{"formula": "the reaction Ni(CH2CHCH2)2(g) + 3 SiH3Cl(g) → NiSi2(s) + SiCl3CH2CHCH2(g) + CH3CHCH2(g) + 4 H2(g)", "xc": "ωB97M-V with measured sublimation enthalpies and rev-vdW-DF2's formation energy of the solid", "remark": "this method missed its lab check", "ΔH_r at 298 K [eV]": -3.87}
{"formula": "monoclinic HfO2", "case": "pair made of Hf-site Si and a vacant O site, O site with 3 Hf ligands, mean bond length 2.08 Å, net spin moment 0 μB when the charge is -2 and 1 μB when it is -3, metastable geometry at charge -2", "xc": "DFT-HSE06", "remark": "it has rearranged away from the named sites; one charge is never the lowest (negative U); such barriers missed their lab check, and real ones can be far lower", "ΔE_b for electron capture, q = -2 (classical, from potential energy curves along the configuration coordinate) [eV]": 0.17}